Computed values

gas-phase silyl group transfer between ZrCl4 and SiHCl3 producing Zr(SiCl3)Cl3 and HCl
functional: transition-state theory with Eckart tunneling on CCSD(T)//ωB97X-D3(BJ)
remark: not checked against measurements; its basis overbinds saddles with such heavy atoms, so the barrier is probably too low
log10 of the rate constant in cm³ molecule⁻¹ s⁻¹ (100 °C, high-pressure limit): -42.3
log10 of the rate constant in cm³ molecule⁻¹ s⁻¹ (200 °C, high-pressure limit): -36.4
log10 of the rate constant in cm³ molecule⁻¹ s⁻¹ (300 °C, high-pressure limit): -32.5
log10 of the rate constant in cm³ molecule⁻¹ s⁻¹ (400 °C, high-pressure limit): -29.8

Si40O70 model of amorphous SiOₓ with x = 1.75, reaction Si-O + NH3 → Si-NH2 + H-O of one molecule with one Si-O bond, at the saddle point, for one site chosen for a low-lying TS (bond length 1.63 Å, attacked Si neighbors: 4 O, leaving O neighbors: 2 Si, Si–O–Si angle: 140°)
functional: r²SCAN+rVV10
remark: the glass is a bond-switching model
Bader charge of the attacked Si: 3.23 e
Bader charge of the leaving O: -1.53 e
Bader charge of the molecule's N: -1.54 e
Bader charge of the transferred H: 0.58 e